Calculated properties

Within PBEsol on HSE06 geometries, vanadium replacing Si in 4H-SiC [P6_3mc] (4H polytype, charge -1, spin 1, on the quasi-cubic site of Si, about C3v symmetry, nucleus: Si with 4 C at 1.85 to 1.91 Å, 3.05 Å from the atom with the most spin, mean of 3 alike) (remark: the isotropic part lacks core polarization) is found to have a Si-29 contact hyperfine constant of -22.8 MHz and an A_dip(²⁹Si) (A∥ = A_iso + 2A_dip) of -0.70 MHz.